Computed values

crystal	space group	theory	result
LaCu4AsP2	P4/nmm, #129	r2SCAN	5d-projected electron count per La site in the occupied bands 2.4; band center ε_5d − EF of occupied La states -3.82 eV; 4f-projected electron count per La site in the occupied bands 0.3; band center ε_4f − EF of occupied La states -2.17 eV; 3d-projected electron count per Cu site in the occupied bands 9.7; band center ε_3d − EF of occupied Cu states -3.41 eV
LaRuZn4	Pmma	r2SCAN	E_form -0.28 eV/atom
Au3Si	Pmmn, #59	r2SCAN	abs. cross section per particle volume (small sphere in water, 400–700 nm) 16 μm²/μm³; abs. cross section per particle volume (small sphere in water, 700–1350 nm) 3.0 μm²/μm³
Ti2Si	Pnma, #62	r2SCAN	elastic modulus c11 199 GPa; elastic modulus c12 122 GPa; elastic modulus c13 66.1 GPa; elastic modulus c22 253 GPa; elastic modulus c23 97.3 GPa; elastic modulus c33 269 GPa
Rb2TlAlO4	I-4	r2SCAN	theoretical band gap Eg 2.32 eV
Ba4ScPu3O12	C2/m, #12	r2SCAN+U	closest Pu–O contact distance 2.13 Å; closest Sc–O contact distance 2.14 Å; closest Ba–O contact distance 2.71 Å
Fr2MgH4	I4/mmm, #139	r2SCAN shifted to the HSE06 gap	threshold energy for direct absorption of 1 per micrometer 3.94 eV; theoretical onset energy in excess of the band gap Eg 0.27 eV; threshold energy for direct absorption of 10 per micrometer 4.50 eV; linear absorption coefficient (direct transitions, 589 nm) 0.00 per μm; η_max of an ideal 0.5 μm thick solar cell (direct transitions only) 0.1 %
SrPuBr6	R-3, #148	r2SCAN+U	average Bader charge of Sr 1.62 e; average Bader charge of Pu 2.13 e; average Bader charge of Br -0.63 e